Calculated properties

HSE06 at r²SCAN's lattice predicts that the (Cl_C + Ti_Si) complex in 4H-silicon carbide (4H structure, net charge -1, Cs-symmetric geometry) (remark: the ground state's spin is unsure) has an average distance between the defect Cl atom and 2 neighboring Si atoms of 2.236 Å.